DFT results

When copper(II) fluoride (CuF2) (Cmce, #64) is calculated with r2SCAN+D3(BJ)+SOC (remark: not the ground state), the net magnetic moment μ is 0.33 μB per atom. When HfNb3Co8Cu4 (Pm-3m, #221) is calculated with DFT-r2SCAN, the atomic volume is 12.4 A^3/atom. We ran PET-OMat-S (machine-learned potential) on InGa2NAs2 (P3m1, #156) and found that its Voigt–Reuss–Hill shear modulus is 17.16 GPa, its Young's modulus E in the Hill approximation is 47.16 GPa, its C11 is 74.04 GPa, its C12 is 59.51 GPa, its C13 is 40.72 GPa and its C33 is 143.5 GPa. We ran DSH on Sc6WO12 (R-3, #148) (biaxially strained by -2.4% in the (0001) plane) and found that its calculated minimum vertical band gap is 5.689 eV.